Q: What does scalar-relativistic ωB97M-V give for an isolated pair of neutral Zr and Mo atoms (lowest electronic state found, classical scattering by the repulsive part of the potential, by centre-of-mass energy) (remark: not checked against measurements)?
A: The MTCS at 100 eV is 4.45 Å², the MTCS at 300 eV is 2.99 Å², the MTCS at 1000 eV is 1.71 Å² and the MTCS at 3000 eV is 0.891 Å².